First-principles data

[r2SCAN on HSE06 geometries] monoclinic ZrO2 [P21/c], Al on Zr's site next to interstitial F, charge -1, spin 1/2, about C1 symmetry (remark: this charge is never the stable one): total spin-up minus spin-down population of the Al atoms = 0.00 electrons, total spin-up minus spin-down population of the F atoms = 0.00 electrons, total spin-up minus spin-down population of the O atoms = 1.03 electrons, total spin-up minus spin-down population of the Zr atoms = -0.04 electrons